DFT results

* M-type GdTaO4 [C2/c], (010) surface, 16.5 Å film: HSE12 conduction band minimum below the vacuum level 2.72 eV
* SbSeCl [P63mc], free-standing 2D crystal, 3 layers thick: DFT-LDA (remark: doubtful) conduction band minimum below the vacuum level 6.43 eV
* KRhTe2 (10-10) surface [P-3m1], 10.6 Å thick: GGA-PBEsol conduction band minimum below the vacuum level 3.81 eV
* LiPF6 (001) surface [Fm-3m], 14.6 Å thick: HISS conduction band minimum below the vacuum level 1.09 eV
* CuGa2AsTe2, (100) film, about 10 Å thick (on the ordered crystal's own axes), with P for the outermost As: HISS conduction band minimum below the vacuum level 4.04 eV
* HgZnSe2 (110) surface [I-42d], 8.3 Å thick: DFT-LDA conduction band minimum below the vacuum level 4.74 eV
* AlNbO4 (001) surface [P2/c], 7.3 Å thick: GGA-PBEsol conduction band minimum below the vacuum level 3.96 eV
* NaIrS2 (10-10) surface [P-3m1], 12.6 Å thick: HSE conduction band minimum below the vacuum level 3.87 eV
* ScBr2I [C2/m], free-standing 2D crystal, 2 layers thick: optPBE-vdW conduction band minimum below the vacuum level 4.33 eV
* Ba4PbAt4, (001) film, about 11 Å thick (on the ordered crystal's own axes), with I for the outermost At: WC conduction band minimum below the vacuum level 2.60 eV
* GaAl2N2P (11-20) surface [P3m1], 8.3 Å thick: HISS conduction band minimum below the vacuum level 3.55 eV
* MgBe2Se3 (010) surface [Cc], 17.3 Å thick: HSEsol conduction band minimum below the vacuum level 2.89 eV
* σ-Ni2P2O7 [P21/c], (010) surface, 14.7 Å film: HSE (remark: not the ground state) conduction band minimum below the vacuum level 3.84 eV
* Pb3SnSe4 [P4/mmm], (110) surface, 12.1 Å film: GGA-PBEsol conduction band minimum below the vacuum level 3.59 eV
* K2MgH4 (100) surface [I4/mmm], 10.0 Å thick: PBEsol+D3(BJ) conduction band minimum below the vacuum level 0.92 eV
* LiInSi2O6 clinopyroxene (001) surface, 7.6 Å thick: r²SCAN conduction band minimum below the vacuum level 4.03 eV
* Cs2RuCl6 (110) surface [Fm-3m], 10.7 Å thick: HSE conduction band minimum below the vacuum level 5.43 eV
* Bi4Sb2Se4Te5 [Cm], free-standing 2D crystal, 2 layers thick: TASK (remark: doubtful) conduction band minimum below the vacuum level 4.03 eV
* hexagonal ZnTiO3 (10-11) surface, 16.7 Å thick: r²SCAN conduction band minimum below the vacuum level 3.72 eV
* BiTaO4 (010) surface [Cm], 5.9 Å thick: r²SCAN conduction band minimum below the vacuum level 2.34 eV
* Ca2PtO4 (100) surface [Pbam], 8.6 Å thick: SCAN+rVV10 conduction band minimum below the vacuum level 3.88 eV
* CdCN2 [R-3m], (11-20) surface, 8.8 Å film: r²SCAN conduction band minimum below the vacuum level 2.57 eV
* Nb3SBr7 [P3m1], free-standing 2D crystal, 3 layers thick: r2SCAN+D3(BJ) (remark: doubtful) conduction band minimum below the vacuum level 6.13 eV
* InGaAlAs3 [P3m1], (11-20) surface, 6.2 Å film: r²SCAN conduction band minimum below the vacuum level 4.67 eV
* PbSnSTe (010) surface [Cm], 6.4 Å thick: HISS conduction band minimum below the vacuum level 3.91 eV
* CdZn2Se3 [P31m], (10-10) surface, 18.4 Å film: HSE conduction band minimum below the vacuum level 3.89 eV
* RbZnP (11-20) surface [P63/mmc], 4.1 Å thick: HISS conduction band minimum below the vacuum level 1.28 eV
* MgCuP (001) surface [P4/nmm], 12.2 Å thick: LAK conduction band minimum below the vacuum level 2.34 eV
* vacancy-ordered double perovskite Cs2TeCl6 [Fm-3m], (111) surface, 18.1 Å film: r²SCAN conduction band minimum below the vacuum level 3.24 eV
* InGa2As3 [C2221], (110) surface, 5.5 Å film: r²SCAN conduction band minimum below the vacuum level 3.39 eV
* YNbN2O [Pmc21], (010) surface, 6.2 Å film: r²SCAN conduction band minimum below the vacuum level 3.64 eV
* K4AgCl5 (100) surface [I4], 19.1 Å thick: HSE conduction band minimum below the vacuum level 1.70 eV